Computed values

When ordered ScTe0.5S0.5 (space group No. 194) ((0001) plane strained biaxially by -2.4%) is calculated with OFR2, the electronic DOS in a window of about ±0.2 eV centered on the Fermi energy is 0.306 states/eV per atom, the energy difference ΔE with respect to the unstrained lattice is 11.13 meV atom⁻¹ and the mean in-plane stress (negative in compression) is -3.626 GPa.

We ran r2SCAN+SOC on RuIr5 (space group No. 65) and found that its electronic DOS in a window of about ±0.2 eV centered on the Fermi energy is 0.852 states/eV per atom.

When TiNbP2 (space group No. 160) (cell parameters taken from ScNbP2) is calculated with r²SCAN, the electronic DOS in a window of about ±0.2 eV centered on the Fermi energy is 0.748 states/eV per atom, the average electron speed at the Fermi level is 3.122 10⁵ m/s, the direction-averaged Drude plasma frequency is 3.497 eV, the in-plane Drude plasma frequency is 3.342 eV, the ω_p ∥ c is 3.788 eV and the direction-averaged ρλ is 13.49 10⁻¹⁶ Ω m².

When AuInSn (space group No. 216) is calculated with LAK, the electronic DOS in a window of about ±0.2 eV centered on the Fermi energy is 0.329 states/eV per atom and the average electron speed at the Fermi level is 11.11 10⁵ m/s.

We ran GGA-PBEsol on TaRh2 (space group No. 63) ((010) plane strained biaxially by -2.4%) and found that its electronic DOS in a window of about ±0.2 eV centered on the Fermi energy is 0.683 states/eV per atom, its energy difference ΔE with respect to the unstrained lattice is 22.00 meV atom⁻¹ and its mean in-plane stress (negative in compression) is -10.20 GPa.

We ran HSE06+D3(BJ) on Zr2S2SeTe (space group No. 156) ((0001) plane strained biaxially by +1.5%) and found that its electronic DOS in a window of about ±0.2 eV centered on the Fermi energy is 0.157 states/eV per atom, its energy difference ΔE with respect to the unstrained lattice is 4.784 meV atom⁻¹ and its mean in-plane stress (negative in compression) is 2.104 GPa.

When MoN (space group P63/mmc) (at 6 GPa) is calculated with TPSS, the electronic DOS in a window of about ±0.2 eV centered on the Fermi energy is 0.374 states/eV per atom.

When Ca2Os2Ge2C (space group No. 12) is calculated with HSE, the electronic DOS in a window of about ±0.2 eV centered on the Fermi energy is 0.272 states/eV per atom.